Within r2SCAN, the diamond(100)–NbNi₃ interface is found to have an interface energy of 4.25 J m⁻².
Within r2SCAN, the Si(111)–NiSi₂ interface, with Ga segregated at the interface is found to have an interface energy of 0.31 J m⁻².
Within r2SCAN, the AlAs(110)–C₄₉-TiSi₂ interface is found to have an interface energy of 1.42 J m⁻².
Within r2SCAN, the AlP(001)–PdBi₂ interface is found to have an interface energy of 0.89 J m⁻².
the BP(001)–α-FeSi₂ interface was studied in r2SCAN, where its interface energy equals 2.41 J m⁻².
Pt3Sn on InP(001) was studied in r2SCAN, where its interface energy equals 0.10 J m⁻².
the SiGe(100)–Ti₂In₅ interface was studied in r2SCAN, where its interface energy equals 0.88 J m⁻².
the 3C-SiC(100)–Cu interface was studied in r2SCAN, where its interface energy equals 1.52 J m⁻².
Within r2SCAN, V on O-terminated diamond(111) is found to have an interface energy of -6.46 J m⁻².
the GaN(0001̄)–Pt₃Pb interface was studied in r2SCAN, where its interface energy equals 0.59 J m⁻².
Within r2SCAN, the H-terminated diamond(100)–NbPd₃ interface is found to have an interface energy of 1.86 J m⁻².
the GaN(0001̄)–Sb interface was studied in r2SCAN, where its interface energy equals 1.26 J m⁻².
Within r2SCAN, the ZnSe(110)–Mg interface is found to have an interface energy of -1.07 J m⁻².
the AlN(0001)–Ta₅Si₃ interface was studied in r2SCAN, where its interface energy equals 2.85 J m⁻².
the ZnO(0001̄)–ScIn₃ interface was studied in r2SCAN, where its interface energy equals -2.85 J m⁻².
Within r2SCAN, the GaN(0001̄)–Cr interface is found to have an interface energy of 1.55 J m⁻².
Within r2SCAN, Y2Au on BAs(001) is found to have an interface energy of -0.60 J m⁻².
Zr6FeAl2 on 6H-SiC(000-1) was studied in r2SCAN, where its interface energy equals 1.50 J m⁻².
Within r2SCAN, the GaN(101̄0)–NiSi₂ interface is found to have an interface energy of 1.44 J m⁻².
the 6H-SiC(0001̄)–HfGe interface was studied in r2SCAN, where its interface energy equals 1.91 J m⁻².
Within r2SCAN, the β-Ga₂O₃(100)–NiAl interface is found to have an interface energy of -1.93 J m⁻².
the ZnSe(001)–TiN interface was studied in r2SCAN, where its interface energy equals 1.23 J m⁻².
the SiGe(100)–Ti₂AlC interface was studied in r2SCAN, where its interface energy equals 0.08 J m⁻².
the Si(100)–TiCu₂Al interface was studied in r2SCAN, where its interface energy equals 1.02 J m⁻².
the 3C-SiC(110)–NbAl₃ interface was studied in r2SCAN, where its interface energy equals 2.72 J m⁻².
Within r2SCAN, the Ge(100)–CaGe interface is found to have an interface energy of 0.63 J m⁻².
Within r2SCAN, the c-BN(110)–CaAg interface is found to have an interface energy of 2.92 J m⁻².
Within r2SCAN, the ZnO(0001)–PdSi interface is found to have an interface energy of -0.41 J m⁻².
Within r2SCAN, the Si(100)–CoSi interface, with Al segregated at the interface is found to have an interface energy of 1.48 J m⁻².
VAu2 on SiGe(001) was studied in r2SCAN, where its interface energy equals 0.76 J m⁻².
RhIn on α-Ga2O3(0001) was studied in r2SCAN, where its interface energy equals 0.63 J m⁻².
the Si(110)–WIr₃ interface was studied in r2SCAN, where its interface energy equals 0.68 J m⁻².